Simulation summary

compound; symmetry; system; functional; remark; result; observed
Zn3HfCd2; No. 123; with the lattice vectors of Mg2HfZn3; DFT-HSE06; without LO-TO splitting; highest zone-center phonon 166 cm-1; -
HgGa4Sb4Te; R3m; +1% uniaxial strain along [11-20]; DFT-PBEsol; without LO-TO splitting; highest zone-center phonon 215 cm-1; -
Zr3GeO8; C2/m; -; rigid-ion Morse (force field); -; "shear modulus (Hill average) 123.2 GPa; Young's modulus (Hill average) 319.6 GPa; Poisson's ratio (Hill average) 0.297; longitudinal speed of sound in a polycrystal 8.798 km/s; transverse speed of sound in a polycrystal 4.727 km/s; elastic Debye temperature 688.2 K"; -
chalcopyrite SnZnN2; No. 122; -; AM05; -; lowest optical phonon at the zone centre (negative if imaginary) 141.0 cm⁻¹; -
NaCl-type CdSe; -; (110) biaxial strain, ε = -2.4%; DFT-PBEsol; without LO-TO splitting; highest zone-center phonon 136 cm-1; unstrained CdSe (phase not stated): zone-centre TO phonon 171 cm⁻¹ (77 K, A1, Raman scattering)
NaK2N9; No. 12; -; DFT-r2SCAN; -; "hole mass (harmonic mean over directions) 2.462 m_e; highest zone-centre vibration of the computed cell 2158 cm⁻¹; energy of mixing from KN3 and NaN3 in the R-3m structure 5.524 meV/atom"; -
Mg2PdO4; Cmmm; -; DFT-PBEsol; -; bulk modulus 116 GPa; -
Ti4CuAg; P4/mmm; on the lattice of Ti4AuAg; DFT-HSE06; -; theoretical band gap 0.0 eV; -